First-principles data

K3GaP2O8 (space group C2/m) by DFT (PBEsol) => mean electron mass 0.53 m_e
monoclinic Ga2Cs2As2O (space group C2/m) by r2SCAN meta-GGA => mean electron mass 0.30 m_e
triclinic PTeS2 (space group P1) by HSE06+D3(BJ) (remark: doubtful) => mean electron mass 0.30 m_e
rhombohedral CsHF2 (space group R-3m) by DFT (PBEsol) => mean electron mass 0.56 m_e
cubic HfCa6S8 (space group Fm-3m) by r2SCAN meta-GGA => mean electron mass 0.57 m_e
cubic KRbO (space group F-43m) by vdW-DF-cx => mean electron mass 0.39 m_e
rhombohedral SnSrS2 (space group R-3m) by vdW-DF2 => mean electron mass 0.28 m_e
tetragonal TaScO4 (space group I41/a) by TASK => mean electron mass 1.68 m_e
hexagonal BaHOI (space group P63mc) by SG4 => mean electron mass 0.33 m_e
orthorhombic BiN2F5 (space group Immm) by rVV10 => mean electron mass 1.57 m_e
cubic RuLaNaH6 (space group F-43m) by DFT-LDA => mean electron mass 0.69 m_e
trigonal Ta2BaO6 (space group P-31m) by MN12-L (remark: doubtful) => mean electron mass 2.01 m_e
hexagonal B2Cl3I3 (space group P-6) by rVV10 => mean electron mass 2.05 m_e
rhombohedral Sn3S3Se2Te (space group R3) by rVV10 (remark: doubtful: the gap is so narrow that the bands may be inverted) => mean electron mass 0.27 m_e
monoclinic Ga3AlSb3As (space group Pm) by TASK => mean electron mass 0.10 m_e
tetragonal MnLiCsTe2 (space group I-4m2) by PBEsol+U (remark: not the ground state) => mean electron mass 0.68 m_e
ScVO4 (space group Cmcm) by PBEsol+U => mean electron mass 1.05 m_e
tetragonal Cu2AgPTe4 (space group I-42m) by HSE06 hybrid DFT => mean electron mass 0.29 m_e
rhombohedral PbBaTe2 (space group R-3m) by r2SCAN meta-GGA => mean electron mass 0.24 m_e
tetragonal AlGa2In2Sb5 (space group I-4m2) by HSE06 hybrid DFT => mean electron mass 0.04 m_e
Sr2HfS4 (space group I4/mmm) by DFT (PBEsol) (remark: doubtful) => mean electron mass 0.22 m_e
monoclinic SnLi2Rb2O4 (space group C2/m) by TASK => mean electron mass 0.55 m_e
rhombohedral OsRbF6 (space group R-3) by r2SCAN meta-GGA (remark: doubtful) => mean electron mass 6.42 m_e
In2Al4Se3S3 (space group Cm) by HSE06+D3(BJ) => mean electron mass 0.48 m_e
orthorhombic SnHf2GeO8 (space group Cmmm) by MGGAC => mean electron mass 0.39 m_e
rhombohedral Zn2Pb2S3Te (space group R3m) by HSE06 hybrid DFT => mean electron mass 0.75 m_e
monoclinic InIBr2 (space group Cm) by rVV10 => mean electron mass 0.28 m_e
orthorhombic SnBaSeTe (space group Pmm2) by DFT-LDA => mean electron mass 0.53 m_e
TlNaCdSnS4 (space group I-4) by DFT (PBEsol) => mean electron mass 0.52 m_e
RbCsAg2Au2P2 (space group C2) by DFT (PBEsol) (remark: doubtful) => mean electron mass 0.17 m_e
orthorhombic AuLaOS (space group Cmme) by DFT-LDA => mean electron mass 0.28 m_e
MgCd3Zn2Se6 (space group P1) by vdW-DF2 => mean electron mass 0.06 m_e